Simulation summary

Cs₂Te₃ in Cmc2₁, no. 36
functional: r²SCAN+rVV10 and r²SCAN
largest longitudinal e: 0.50 C/m²
largest longitudinal d: 20.1 pC/N
largest shear d: 31.2 pC/N
size of hydrostatic d: 20.9 pC/N
largest longitudinal g: 165 mV m/N
largest thickness coupling k2: 7.7 %

InLa₃S₆ in Cmc2₁, no. 36
functional: r²SCAN+rVV10 and r²SCAN
largest longitudinal e: 0.08 C/m²
largest longitudinal d: 1.9 pC/N
largest shear d: 4.5 pC/N
size of hydrostatic d: 0.3 pC/N
largest longitudinal g: 16.2 mV m/N
largest thickness coupling k2: 0.1 %

Nb12WO33 in C2
functional: r2SCAN
largest longitudinal e: 1.50 C/m²
largest longitudinal d: 7.5 pC/N
largest shear d: 8.7 pC/N
size of hydrostatic d: 1.7 pC/N
largest longitudinal g: 17.9 mV m/N
largest thickness coupling k2: 1.9 %

ordered AgGa₀.₅Al₀.₅O₂ in I-4, no. 82
functional: r2SCAN
largest longitudinal e: 0.39 C/m²
largest longitudinal d: 10.5 pC/N
largest shear d: 25.0 pC/N
size of hydrostatic d: 0.0 pC/N
largest longitudinal g: 106 mV m/N
largest thickness coupling k2: 1.0 %